According to BEEF-vdW, In6N5As in P31m (-0.8% uniaxial strain along [11-20]) has an energy relative to the unstrained cell of 0.432 meV/atom and a uniaxial stress, positive in tension of -0.921 GPa.

According to r²SCAN, monoclinic MnRu2Co3 in C2/m (remark: doubtful) has a formation energy of 0.1 eV per atom.

At the PET-OMAD-S (machine-learned potential) level, AgZnAlSe3 in Cc shows a bulk modulus of 59 GPa.

According to r²SCAN, YGaO3 in Pm-3m has a hole mass (harmonic mean over directions) of 0.819 m_e.

At the rVV10 level, C3H20Cl2N2O5Pt in P-1 (at 1.5 GPa) shows a lowest optical phonon at the zone centre (negative if imaginary) of -130.6 cm⁻¹.

At the PET-OMat-S (machine-learned potential) level, trigonal Mg3Cd2BeSe6 in P3m1 shows a lowest optical phonon at the zone centre (negative if imaginary) of 25.75 cm⁻¹.

At the GW (G0W0@PBEsol) level, C7H6N4Se3 in P-1 (on the lattice of C7H6N4S3) shows a computed band gap of 2.9 eV.

At the TASK level, tetragonal Rb2SnH5F in I4mm shows an onset of strong absorption (10 per μm) of 6.601 eV, a reflectance at 589 nm of 4.656 %, a refractive index at 589 nm of 1.550, an extinction coefficient at 589 nm of 0.000, a refractive index at 193 nm of 1.949 and an extinction coefficient at 193 nm of 0.060.

According to PBEsol+D3(BJ), tetragonal CaAu4Bi4 in I4/m has a computed band gap of 0.0 eV.

At the r²SCAN level, CaMgAuSi2 in I-4m2 (on the lattice of SrMgAuSi2) shows a mean distance to the nearest neighbour of 2.656 Å and a mean distance from the Ca site to its 16 nearest neighbours of 3.378 Å.

According to DFT-LDA, C6H8N8O8 in C2/m (at 4.5 GPa) has a hole mass (harmonic mean over directions) of 1.050 m_e.

According to HSE06+D3(BJ), monoclinic C6Cl4BrNO in P21 (remark: doubtful: it includes the strain energy of another functional's geometry) has a formation energy of 0.0 eV per atom.

At the MACE-MPA-0 (machine-learned potential) level, tetragonal Dy2RePt3Si4 in P-4m2 shows a volume of 17 Å³ per atom.

According to MACE-MPA-0+D3(BJ) (machine-learned potential), trigonal PbZn7O8 in P3m1 has an elastic constant C44 of 19.87 GPa, a Poisson's ratio (Hill average) of 0.400, a longitudinal speed of sound in a polycrystal of 4.753 km/s, a transverse speed of sound in a polycrystal of 1.943 km/s and an elastic Debye temperature of 278.1 K.

At the DFT-LDA level, TaNbNi in Fmmm shows a density of states within about 0.2 eV of the Fermi level of 1.106 states/eV per atom.

At the DFT-LDA level, trigonal MgZn5S3Te3 in P3m1 (remark: doubtful: it includes the strain energy of another functional's geometry) shows a formation energy of -0.7 eV per atom.

According to PET-OMat-S (machine-learned potential), orthorhombic ordered Ta0.5Nb0.5 in Pmm2 has a bulk modulus of 176 GPa.

At the r²SCAN level, tetragonal ordered MgZnZr0.5Ti0.5Ir in P-4m2 shows a volume of 16 Å³ per atom.

According to GGA-PBEsol, monoclinic Zr2NiS4 in Cm (-4.5% strain along [010], no Poisson relaxation) has a computed band gap of 0.0 eV.

At the HSE level, monoclinic K4AuCuAsP in Cm (at 3 GPa) shows a longest distance from K to its first shell of neighbours of 4.021 Å and a change in volume of -9.707 %.

At the SOGGA level, Nb3W4Mo in I4/mmm (at 5 GPa) shows a density of states within about 0.4 eV of the Fermi level of 0.499 states/eV per atom.

At the GGA-PBEsol level, tetragonal ordered Ba3Si0.5Ge0.5O in P4/mmm shows an elastic constant C44 of 24.77 GPa, a Poisson's ratio (Hill average) of 0.239, a longitudinal speed of sound in a polycrystal of 3.851 km/s, a transverse speed of sound in a polycrystal of 2.256 km/s and an elastic Debye temperature of 240.4 K.

According to GGA-PBEsol, tetragonal CuMo8 in I4/mmm has a density of states within about 0.2 eV of the Fermi level of 0.787 states/eV per atom.

According to r²SCAN, trigonal Ca2CoZnO2S2 in P3m1 has an onset of strong absorption (10 per μm) of 3.660 eV, a reflectance at 589 nm of 14.97 %, a refractive index at 589 nm of 2.252, an extinction coefficient at 589 nm of 0.138, a refractive index at 193 nm of 2.554 and an extinction coefficient at 193 nm of 1.327.